First-principles data

- pristine (111) facet of Ni, ordered monolayer of the phosphonic acid C10H6F17O3P (R-PO(OH)2 → RPO3H* + ½ H2, R = 1H,1H,2H,2H-perfluorodecyl), Γ = 3.21 molecules nm⁻², 1/cell: rev-vdW-DF2 (remark: not checked against measurements; uncertain by about 0.2 μB) spin moment change Δm_s of the FM slab on coating 0.2 μB per molecule
- gaseous InMe2(OMe), name: methoxodimethylindium: binary-encounter-Bethe (BEB) theory on Hartree-Fock orbitals with an ωB97M-V threshold (remark: not checked against measurements) total cross section for ionization by electron impact at 10 eV 0.221 Å², total cross section for ionization by electron impact at 12 eV 0.945 Å², total cross section for ionization by electron impact at 15 eV 2.16 Å²
- single Ti adatom on Cu(111) with both in-plane lattice constants reduced by 1.5%: r2SCAN+rVV10 (remark: not checked against measurements) minimum activation energy for surface diffusion by hopping 0.002 eV
- a single F adatom on Mo(211): r2SCAN+rVV10 (remark: the slab's magnetism may be an artefact) nearest-neighbour distance to Mo at the saddle point for the most facile hop 1.89 Å, vertical distance above the clean surface's outermost atom at the saddle of the minimum-barrier hop 2.07 Å, q_Bader at the saddle point of the easiest hop -0.67 e, Hirshfeld spin moment (absolute value) of the diffusing adatom at the top of the lowest hopping barrier 0.00 Bohr magnetons